Computed values

NiCoSi2 (nickel cobalt silicide) (P21) by GGA-PBEsol => density of electronic states g(E) within roughly 0.2 eV on either side of the Fermi level 0.407 states/eV per atom
Sc-Pt-Zn compound Sc3Pt2Zn (P4/mmm) by GGA-PBEsol => unscreened plasma energy averaged over polarisation directions 4.698 eV, unscreened plasma energy in the basal plane 5.484 eV, c-axis Drude plasma frequency 2.464 eV, orientation-averaged ρλ product 12.31 10⁻¹⁶ Ω m², bulk resistivity × MFP, basal plane 9.337 10⁻¹⁶ Ω m², c-axis resistivity–mean free path product 33.88 10⁻¹⁶ Ω m²
Zn3S2Se (Pmn21) by PET-OMAD-S (machine-learned potential) => average κL at room temperature 13.60 W/(m·K), average lattice thermal conductivity of the isotopically pure crystal at room temperature 14.23 W/(m·K)
Ru2SrGeAs (I4mm), +1% (001) biaxial strain by r²SCAN (remark: without LO-TO splitting) => highest phonon wavenumber at q = 0 (without LO–TO splitting) 272 cm⁻¹
ordered ZnS0.5Te0.5 (P3m1) by PBEsol on HSE06 bands + SOC => orientation-averaged electron mobility at room temperature 408.6 cm²/Vs, electron mobility perpendicular to the c axis at room temperature 378.9 cm²/Vs, μe along c at room temperature 468.1 cm²/Vs, μe along the stress axis at room temperature 468.1 cm²/Vs, average μe perpendicular to the stress direction at room temperature 378.9 cm²/Vs, Tr(μh)/3 at room temperature 133.9 cm²/Vs
AlB2N3 (Imm2), +2% biaxial strain in (010), no Poisson relaxation by HSE06+BSE => n at 589 nm including e–h interaction 2.218
Cd2SiO4 (I-42d) by GGA-PBEsol => E_f -1.9 eV per atom
SrCaAuSb (strontium calcium gold antimonide) (I-4m2) by r²SCAN => Γ-point frequency of the computational cell's topmost phonon branch 191.8 cm⁻¹, ΔH_mix relative to Sr2AuSb (Fm-3m) and Ca2AuSb (Fm-3m) 14.92 meV per atom
AlAgGeO4 (I-4) by r²SCAN => electron band mass 0.40 mₑ
Y2BiO2 (yttrium bismuth oxide) (I4/mmm) by HSE => lowest zone-centre optic mode frequency (negative when imaginary) 58.54 cm⁻¹
YAuP2 (I-4m2) by GGA-PBEsol => bulk resistivity × MFP, basal plane 27.35 10⁻¹⁶ Ω m², c-axis resistivity–mean free path product 30.80 10⁻¹⁶ Ω m²
ordered AlP0.75As0.25 (R3m), -1.5% biaxial strain in (0001), no Poisson relaxation by r²SCAN+D3(BJ) => theoretical VBM–CBM gap 1.5 eV
NaKAsH (P3m1) by GGA-PBEsol => theoretical smallest valence-to-conduction band gap at the same k-point 1.146 eV
YSc2GaN4 (yttrium scandium gallium nitride) (Pmm2) by PET-OMAD-S (machine-learned potential) => lowest zone-centre optic mode frequency (negative when imaginary) 116.8 cm⁻¹
CuCdAlS3 (Cm) by r²SCAN0 => theoretical smallest valence-to-conduction band gap at the same k-point 2.890 eV
Sr-Ag-Ga-Sn compound SrAg2GaSn (Imm2) by DFT-LDA => density of electronic states g(E) within roughly 0.2 eV on either side of the Fermi level 0.489 states/eV per atom
Al2Mg2S2Se3 (P-3m1) by HSE06+D3 => lowest zone-centre optic mode frequency (negative when imaginary) 37.46 cm⁻¹
ordered Mg0.5Cd0.5Te (Amm2) by rev-vdW-DF2 => E_f -0.6 eV per atom
KIrS2 (potassium iridium sulfide) (R3m) by GGA-PBEsol => E_f -0.8 eV per atom
PtTiS2Se2 (P-3m1), at a pressure of 6 GPa by BEEF-vdW => lowest zone-centre optic mode frequency (negative when imaginary) 49.58 cm⁻¹
Nb-Ni compound Nb5Ni (Cmmm), at a pressure of 20 GPa by r²SCAN => maximum first-shell bond length around nickel 3.203 Å, volumetric strain -8.812 %
SbAsTe3 (C2/m) by DFT-LDA => average volume per atom 30 Å^3/atom
CN (Pnnm), -3% (010) biaxial strain by PET-OMat-S (machine-learned potential) => average volume per atom 6 Å^3/atom
Ti-Zn compound Ti2Zn (P-62m) by HSEsol (remark: doubtful: the cell's symmetry or starting geometry may have kept it from a lower structure) => lowest zone-centre optic mode frequency (negative when imaginary) 117.9 cm⁻¹
GaInTe2I2 (P1) by r²SCAN+D3(BJ) => average volume per atom 38 Å^3/atom
TaHfInC (tantalum hafnium indium carbide) (P-6m2) by r²SCAN+SOC => E_f -0.7 eV per atom
Y6CrIn2N3 (yttrium chromium indium nitride) (C2/m) by GGA-PBEsol => E_f -0.9 eV per atom
Rh-Ag compound RhAg (Pm-3m) by HSE12 => average volume per atom 16 Å^3/atom
Ta-In compound Ta3In (P4/mmm) by PBEsol+SOC => density of electronic states g(E) within roughly 0.2 eV on either side of the Fermi level 0.606 states/eV per atom, mean Fermi speed 3.312 10⁵ m/s
Eu2FeH6 (europium iron hydride) (Fm-3m), +1% (001) biaxial strain by r²SCAN => lowest zone-centre optic mode frequency (negative when imaginary) 102.1 cm⁻¹
AlGa2PAs2 (Cm) by r²SCAN (remark: without LO-TO splitting) => highest phonon wavenumber at q = 0 (without LO–TO splitting) 421 cm⁻¹
Hf2Mo3VC6 (hafnium molybdenum vanadium carbide) (P3m1), fixed Hf2Ta3VC6 cell by r²SCAN+SOC => theoretical VBM–CBM gap 0.0 eV